Simulation summary

formula, symmetry, case, functional, remark, substitution energy E_sub [eV]
beta-GaS, P63/mmc, "I substituting for S, 1 in 16", HSE06+D3(BJ), doubtful: it includes the strain energy of another functional's geometry, 2.11